Q: What does r2SCAN+U give for Fe4B6O13 [P1]?
A: The E_form is -2.20 eV/atom.

Q: What does HSEsol give for K2BaSbH [P4/mmm]?
A: The E_form is -0.65 eV/atom.

Task: estimate the PBE result for TiCl3 [P6_3/m].
Answer: E_form -1.59 eV/atom
Experimentally, TiCl3 (phase not stated) has a formation enthalpy of -165 kcal/mol (298 K).

Q: What does r²SCAN give for K2CuFeF6 [Fm-3m]?
A: The E_form is -2.56 eV/atom.

Task: estimate the PBE result for MnSe [R32].
Answer: E_form -0.36 eV/atom
Experiment gives MnSe (cubic, Fm-3m) a formation enthalpy of -149 kJ/mol, or -0.772 eV/atom (298 K).

Task: estimate the PBE result for Cr2CoP [I-42m].
Answer: E_form -0.34 eV/atom

Q: What does r2SCAN+rVV10 give for EuCuSb [P6_3/mmc]?
A: The E_form is -0.84 eV/atom.

Task: estimate the r²SCAN result for LiMn2AsO6 [R3].
Answer: E_form -1.89 eV/atom

Task: estimate the r²SCAN result for KNi2TeSe [I4mm].
Answer: E_form -0.55 eV/atom

Task: estimate the r²SCAN result for ZrNi4As2 [P4_2/mnm].
Answer: E_form -0.57 eV/atom

Task: estimate the r2SCAN+rVV10 result for K2Tl2Al3F13 [P2/m].
Answer: E_form -3.38 eV/atom

Q: What does r2SCAN+U give for Ba2NiO4 [Pmn2_1]?
A: The E_form is -2.04 eV/atom.

Q: What does r²SCAN give for TiNbS4 [P2/m]?
A: The E_form is -1.33 eV/atom.

Q: What does PBE give for L21 Au2TiIn?
A: The E_form is -0.30 eV/atom.

Q: What does r2SCAN0 give for BaCdF4 [Cmc2_1]?
A: The E_form is -3.39 eV/atom.

Q: What does r²SCAN give for Lu3InN4 [Pm-3m]?
A: The E_form is -1.49 eV/atom.

Q: What does r²SCAN give for LiMg2Zr4Cu [P4/mmm]?
A: The E_form is -0.07 eV/atom.

Q: What does LDA give for baddeleyite-type TiO2?
A: The E_form is -3.40 eV/atom.
Measurements on TiO2 (phase not stated) find a formation enthalpy of -218 kcal/mol (291 K, crystalline).

Task: estimate the r2SCANh result for KMgAs [P4/nmm].
Answer: E_form -0.87 eV/atom

Q: What does r2SCAN+U give for Cs3MnI5 [I4/mcm]?
A: The E_form is -1.51 eV/atom.

Q: What does r²SCAN give for GdLuO3 [Pnma]?
A: The E_form is -3.71 eV/atom.

Task: estimate the r2SCAN+U+rVV10 result for Tl7V2O2Cl9 [Pmmm].
Answer: E_form -1.35 eV/atom

Task: estimate the HSE06 result for CaN [R-3m].
Answer: E_form -0.15 eV/atom

Q: What does r²SCAN give for ordered Cs0.5Li0.5F [Fd-3m]?
A: The E_form is -2.92 eV/atom.